Sr$_{2}$SiO$_{4}$(010) surface in Fddd, No. 70, 12.7 Å thick film by r2SCAN+D3(BJ)-ATM -> ionization potential (IP) 5.01 eV